1. CuAu-type InGaAs2, substitutional Zn impurity at the Ga site neighboring a H interstitial (Zn_Ga–H_i), ordered alloy: r2SCAN meta-GGA association energy (Zn_Ga^-1 + H_i^+1 ⇌ (Zn_Ga-H_i)^0, energy cost of separating the pair) 0.66 eV
2. (001)-oriented HoMn2Ge2 surface (I4/mmm), half a plane of Ho termination above Ge and 2 Mn: r2SCAN meta-GGA surface energy per unit area 1.23 J/m2
3. (100)-oriented CaSnSiO5 surface (C2/c), O termination above O and CaSnSiO: r2SCAN meta-GGA offset of occupied surface levels above the VB edge 0.49 eV, surface LUMO depth below the bulk conduction band minimum 0.80 eV, direction-averaged surface stress (tensile positive) 2.6 N/m
4. Cu2Zn0.5Mg0.5SiSe4 (Pmn21), chemically disordered alloy: HSE06 hybrid DFT computed band-gap energy (incl. SOC) 1.82 eV, computed Eg bowing factor 0.20 eV
5. (11-23)-oriented ZnSiO3 ilmenite surface, Zn termination above 2 O, from the bulk band edges: r2SCAN meta-GGA E_vac − E_VBM 6.94 eV
6. β-Si3N4, substitutional O impurity at the N site neighboring an O interstitial (O_N–O_i): PBE0 association energy (O_N^+1 + O_i^-1 ⇌ (O_N-O_i)^0, energy cost of separating the pair) 2.23 eV
7. chalcopyrite AgGaSe2 (I-42d), Se on Ga's site: HSE06 hybrid DFT (+1/0) charge transition level above the VBM 0.54 eV, (+1/0) charge transition level below the CBM 0.86 eV, (0/−1) charge transition level above the VBM 0.78 eV, (0/−1) charge transition level below the CBM 0.62 eV
8. AgBi6S9 (C2/m): r2SCAN+rVV10 shortest Ag–S distance 2.50 Å, shortest Bi–S distance 2.60 Å
9. (010)-oriented MgZn2Se3 surface (Cc), MgZnSe2 termination above Zn2Se2, from the bulk band edges: r2SCAN meta-GGA E_vac − E_VBM 6.07 eV
10. La2Cu2Al (C2/c), neutral Cu-site vacancy (VCu), in the copper-rich limit: r2SCAN meta-GGA E_f 0.63 eV
11. Cu2ZnSiTe3S (Cm), substitutional P impurity at the Si site (PSi), at the chemical potential limit most favorable to the defect: r2SCAN with HSE06 band edges formation energy with the Fermi level at midgap 1.83 eV
12. CuB0.875Ga0.125Se2 (I-42d), chemically disordered alloy: r2SCAN meta-GGA E_f -0.22 eV atom⁻¹